orthorhombic In3SbS2 (#36) was studied in r²SCAN+rVV10, where its density equals 4.48 g/cm³, its energy above competing phases equals 177 meV/atom and its cohesive energy equals 3.16 eV/atom.
Within r²SCAN+rVV10, monoclinic Bi2MgTiO6 (#14) is found to have a hole self-trapping energy of 0.15 eV and a depth of the self-trapped hole's level of 0.91 eV.
Within r²SCAN+U, triclinic V2B2O5 (#2) is found to have a volume of 10.1 Å³ per atom.
Within r²SCAN, tetragonal Pt9Zn2Sb (#123) is found to have a magnetic moment of 0.00 μB per atom.